With DFT-r2SCAN, we obtain for Cu₂ZrO₃ (P1̄) a calculated band gap of 0.6 eV.

With r²SCAN+rVV10, we obtain for RuWO₄ (Cmm2) a calculated band gap of 0.4 eV.

Calculations on MgAl₆P₄Te₄ (F4̄3m) with r²SCANh yield a calculated band gap of 2.2 eV.

With DFT-HSE06, we obtain for boron nitride (P6₃/mmc) a calculated band gap of 5.6 eV. Experimentally, BN (P63/mmc) has a band gap of 5.8 eV (hexagonal, direct).

Calculations on wurtzite beryllium monoxide with DFT-HSE06 yield a calculated band gap of 9.6 eV. Measurements on BeO (P63mc) find a band gap of 10.6 eV.

With r²SCAN+rVV10, we obtain for Tl₅Te₂I (I4/mcm) a calculated band gap of 0.6 eV.

With r²SCAN+U, we obtain for diiron trioxide (P6₃/mmc) a calculated band gap of 1.9 eV. In the lab, Fe2O3 (hematite, R-3c) shows a band gap of 2.1 eV (n-type).